Calculations on CdI2-type SnSe2 with r²SCAN+rVV10 yield a density ρ of 5.80 g/cm³, a formation energy ΔE_cp relative to the most competing phases of -64 meV per atom and an energy of cohesion of 3.37 eV per atom. When it is measured, the density is 6.01 g/cm³ (trigonal) and the cohesive energy is 3.03 eV per atom (heats of formation).